Simulation summary

## Sn3Te2I2 (#12)
SCAN+rVV10 results
hole mass (harmonic mean over directions): 0.125 m_e